Simulation summary

When SnZrS2SeTe [P3m1] (superlattice with a 1 + 1 repeat) is calculated with PBE+D3(BJ), the volume is 25 Å³ per atom.

We ran EAM (force field) on WTaTi [Imma] and found that its volume is 18 Å³ per atom.

When L10 PtPd (superlattice with a 1 + 1 repeat) is calculated with DFT (PBEsol), the volume is 15 Å³ per atom.

When Sc2GaN3 [P-3m1] is calculated with DFT (PBE), the volume is 11 Å³ per atom.